First-principles data

- O vacancy near the interface of a-Al2O3 on In2O3(001) in the bixbyite (Ia-3) structure, 0.0 angstroms inside the Al2O3 (amorphous) from interface 2: HSE06 (remark: one site in one model; shallow levels aren't counted; includes a wider rearrangement of the stack; a lower structure may be missing) charge state q of lowest formation energy for E_F from VBM to CBM of bixbyite In2O3 2 e